DFT results

HSE06 hybrid DFT run on orthorhombic TaNb2N3 (Imm2), vanadium-for-niobium substitution (site 2 of 2), 1 in every 8 substituted finished: substitutional energy = 0.3 eV
N12 run on trigonal Sc3Cu4Sn2 (P31m), Pt_Cu (9-fold site), 1 in every 12 substituted (remark: doubtful: it includes the strain energy of another functional's geometry) finished: substitutional energy = -1.1 eV